formula  symmetry  functional  average electron effective mass [m_e]
K6OTe2  No. 225  r2SCAN  0.34
Cd2Si2PSb2As  C2  r2SCAN  0.09